{"formula": "ZrSeTe", "sg": "P-6m2", "case": "As substituting for Te, 12.5% As", "xc": "PBEsol", "remark": "doubtful: the average over energy may be far from the value at the Fermi level itself, and can even change the other way", "density of states within about 0.4 eV of the Fermi energy [states/eV per atom]": 0.551}